When tricarbonyl(trimethylenemethane)ruthenium adsorbed on a full inhibitor layer of 1,3-diisopropylimidazol-2-ylidene (bound by IiPr → IiPr*; 1.3 per nm²), less one molecule per cell, on bare Cu(111) slab (A = 1.48 nm² per cell) is calculated with r²SCAN+rVV10, the shortest distance from the molecule's C to the surface's Cu is 2.07 Å, the elevation of the precursor's Ru above the highest non-hydrogen atom of the undisturbed layer is -2.1 Å and the net molecular charge in the adsorbed state (Bader partitioning) is -0.79 e.

When the reaction RuO4 → RuO3* + O* at a full inhibitor layer of benzenethiol (bound by PhSH → C6H5S* + ½ H2; 1.9 per nm²) on bare Ru(0001) slab (lateral cell area 1.57 nm², under 10 Pa of gas) is calculated with transition-state theory on optB88-vdW//r²SCAN+rVV10 (remark: not checked against measurements; an unconfirmed saddle; its electronic state is in doubt; the inhibitors move aside, over an unknown barrier; with estimated vibrations), the log10 of the net turnover frequency in s⁻¹ at 150 °C, neglecting competing reactions is 4.3, the log10 of the net turnover frequency in s⁻¹ at 250 °C, neglecting competing reactions is 4.3 and the log10 of the net turnover frequency in s⁻¹ at 350 °C, neglecting competing reactions is 4.2.

We ran transition-state theory on rev-vdW-DF2//r²SCAN+rVV10 on the reaction [C8H17O3P]H* + MoO2Cl2 → [C8H17O3P]MoOCl2(OH)* at a full inhibitor layer of octylphosphonic acid (bound by OctPO3H2 → PC8H18O3* + ½ H2; 5.9 per nm²), less one molecule per cell, on bare Mo(110) slab (lateral cell area 1.54 nm², under 10 Pa of gas) (remark: not checked against measurements; an unconfirmed saddle; other bonds change too; the product can fall back, so it assumes a further step that takes 1 s; the reference layer relaxed to a lower form; with estimated vibrations) and found that its log10 of the net turnover frequency in s⁻¹ at 250 °C, neglecting competing reactions is -12.8, its log10 of the net turnover frequency in s⁻¹ at 400 °C, neglecting competing reactions is -13.2 and its log10 of the net turnover frequency in s⁻¹ at 550 °C, neglecting competing reactions is -13.3.

We ran transition-state theory on optB88-vdW//r²SCAN+rVV10 on the reaction O-[C3H9Si]* + Si(NCO)4 → O-Si(NCO)3* + [C3H9Si]NCO at a full inhibitor layer of (dimethylamino)trimethylsilane (bound by SiMe3(NMe2) + H* → SiC3H9* + C2H7N; 2.8 per nm²), less one molecule per cell, on non-crystalline SiO2 with 4.1 surface OH groups per square nanometer (lateral cell area 1.45 nm², under 10 Pa of gas) (remark: not checked against measurements; one patch of a glass that a learned potential made; the slab has a lower form; with estimated vibrations) and found that its log10 of the rate constant from the adsorbed state in s⁻¹ at 250 °C is -12.4.